First-principles data

Y2Th5O13 in P1 by DFT (r2SCAN) → density 8.51 g/cm³, cohesive energy 7.78 eV/atom
NbSeBr$_{3}$ in P2/c by r²SCAN+rVV10 → density 4.83 g/cm³, energy above competing phases -2 meV/atom, cohesive energy 3.77 eV/atom
Fe$_{3}$V$_{3}$Mo$_{2}$O$_{18}$ in P2$_{1}$/m by DFT (r2SCAN) → volume 19.0 Å³ per atom
CoF4 in I41md by r²SCAN+U (remark: the magnetic order is undecided) → net magnetic moment 0.20 μB per atom
LiEuAlO3 in Cc by DFT (r2SCAN) → net magnetic moment 1.17 μB per atom
KVF6 in R-3 by r²SCAN+U → calculated band gap 3.56 eV
PbS (lead sulfide) in P6$_{3}$/m by DFT (PBE) → net magnetic moment 0.00 μB per atom
CrHf(BO$_{3}$)$_{2}$ in P$\bar{1}$ by r²SCAN+U → largest atomic moment 3.21 μB, magnetisation 0.00 T, lead of parallel spins over the best other order -1.1 meV per magnetic atom